Calculated properties

1. a-Zr₂Al₂O₇, reaction Zr-O + NH3 → Zr-NH2 + H-O of one molecule with one Zr-O bond, for one 2.17 Å bond chosen for a low-energy transition state, attacked Zr bonded to 7 O, leaving O bonded to 1 Al and 2 Zr at 99° and 138° to that bond: r2SCAN on r2SCAN+rVV10 geometries (remark: the same calculation in r2SCAN+rVV10 missed its lab check on reaction energies; a learned potential made the glass; other bonds change too; the search is unsure in glasses with a metal; the attacked bond doesn't fully break) reaction energy (from the free gas and the empty glass, negative if favourable) 0.99 eV
2. CHCHCCHCH* → CHCHCCHC* + H* step on a η2-CuAl(001) slab with Al/Cu termination, Miller indices referred to axes b < c < a: r2SCAN+rVV10//rev-vdW-DF2 (remark: not checked against measurements) reaction energy (each species adsorbed separately) 1.12 eV
3. surface reaction COH_ads → OH_ads + C_ads at the Hf/N-terminated (100) surface of HfN: optB88-vdW//rev-vdW-DF2 (remark: not checked against measurements) reaction energy (each species adsorbed separately) -1.87 eV
4. formation of COOH* and H* from HCOOH* on the Ru(101̄5) slab with EtCp preadsorbed at a surface density of 1.8 nm⁻², simulation cell of 1.69 nm² in the surface plane: RPBE//rev-vdW-DF2 (remark: not checked against measurements; an adsorbed state may be short-lived) reaction energy (each species adsorbed separately) -0.73 eV
5. adsorbed C₂H₂ → adsorbed CHC + adsorbed H on θ-CuAl₂(101) with Al/Cu termination: optB88-vdW//rev-vdW-DF2 (remark: not checked against measurements) reaction energy (each species adsorbed separately) 0.73 eV
6. CH₃C(O)CHC(CH₂)O* scission to CH₃C(O)CHCCH₂* + O* on Si-terminated IrSi (011) (axis convention b < a < c) precovered by 15.3 Si nm⁻², simulation cell of 1.57 nm² in the surface plane: r2SCAN+rVV10//rev-vdW-DF2 (remark: not checked against measurements; the surface itself rearranges; an adsorbed state may be short-lived; the layer is metastable) reaction energy (each species adsorbed separately) -1.13 eV
7. decomposition of surface-bound CH₃CH₂OH to surface-bound CH₃CH₂O and H on Mo(110) with 3.6 coadsorbed PF₃ per nm², simulation cell of 1.12 nm² in the surface plane: RPBE//rev-vdW-DF2 (remark: not checked against measurements) reaction energy (each species adsorbed separately) -1.02 eV
8. PH₂* → PH* + H* on the Si-terminated Mo₅Si₃(110) surface: RPBE//rev-vdW-DF2 (remark: not checked against measurements) reaction energy (each species adsorbed separately) 0.17 eV
9. Si(100)-(2×1), with one H on each dimer atom, etch step (*Si)2(*SiH)SiCl + Cl2(g) → (*Si)(*SiH)SiCl2 + *SiCl (Cl2 breaking the Si-Si back bond), 1.18 nm² cell: ωB97M-V//r2SCAN+rVV10 (remark: not checked against measurements) reaction energy (from the separated reactants to the product) -2.03 eV
10. a-Hf₂Si₂O₅N₂, reaction Si-O + NH3 → Si-NH2 + H-O of one molecule with one Si-O bond, at one 1.61 Å bond picked for a low product, with the attacked Si bonded to 3 O and 1 N, and the leaving O to 1 Si and 1 Hf at an angle of 97° to the bond: rev-vdW-DF2 on r2SCAN+rVV10 geometries (remark: the same calculation in r2SCAN+rVV10 missed its lab check on reaction energies; a learned potential made the glass; other bonds change too; the search is unsure in glasses with a metal) reaction energy (from the free gas and the empty glass, negative if favourable) -0.19 eV
11. α-cristobalite SiO2(101) with 4.9 single silanols per nm², reaction O-ZnMe* + O3 → O-Zn(OOOMe)* (oxidant's insertion; following O-H* + ZnMe2 → O-ZnMe* + CH4; the grafted Zn is bonded to one O of the surface), 1.63 nm² cell: RPBE//r2SCAN+rVV10 (remark: not checked against measurements) reaction energy (from the separated reactants to the product) -1.62 eV
12. Ir(CH₂CHCH₂)(CO)₂* dissociation into Ir(CH₂CHCH₂)(CO)* and CO* on Ir(100): optB88-vdW//rev-vdW-DF2 (remark: this method puts whole depositions too far uphill) reaction energy (each species adsorbed separately) -0.48 eV